{"compound": "Al2GeSiTe6", "space_group": "#157", "method": "r2SCAN+rVV10", "mean atomic volume [Å³ per atom]": 29.5}
{"compound": "BaCoN", "space_group": "#131", "method": "DFT-r2SCAN", "mean atomic volume [Å³ per atom]": 18.9}